First-principles data

theta-Al2O3 (No. 12), Al-site vacancy paired with a H interstitial defect (V_{Al}–H_{i}); HSE06 (remark: v_Al–H_i(-4) may not be converged; v_Al(-3) may not be converged); pair binding energy (energy released on pairing) for (V_{Al}-H_{i})⁻⁴ from V_{Al}⁻³ + H_{i}⁻¹ -0.77 eV
zinc-blende AlAs (F-43m), O on As's site next to a vacancy of Al; HSE06 (remark: v_Al(+1) can rearrange into a lower defect; v_Al can rearrange into a lower defect); pair binding energy (energy released on pairing) for E_F at the VBM 1.35 eV